- CsHgInF6 [P312]: DFT (r2SCAN) theoretical density 4.819 g cm⁻³, mean NN distance 2.216 Å, lattice parameter a 5.966 Å, c 6.285 Å, mean distance d_avg of the 2 nearest atoms from the F site 2.201 Å
- K2 Ni2 S4 Sr1 [C2/m]: BEEF-vdW DOS near E_F (about ±0.4 eV) 0.654 states/eV per atom, DOS spin polarization near E_F -21.38 %, highest spin moment of any atom 0.824 μ_B
- TaTe4 [P4/mcc], +0.8% uniaxial strain along [001]: DFT (PBEsol) strain energy E_s 0.553 meV per atom, uniaxial stress (+ tensile, − compressive) 0.774 GPa
- Sn2 Te6 Zr1 [P-31m]: r2SCAN+rVV10 (remark: doubtful: it relaxed to a cell whose proportions differ from the given one's by over 8%) DOS near E_F (about ±0.2 eV) 0.733 states/eV per atom, polycrystalline shear modulus in the Voigt-Reuss-Hill approximation 7.67 GPa, aggregate Young's modulus Y (VRH) 21.23 GPa, second-order elastic constant C11 60.46 GPa, second-order elastic constant C12 28.52 GPa, second-order elastic constant C13 21.58 GPa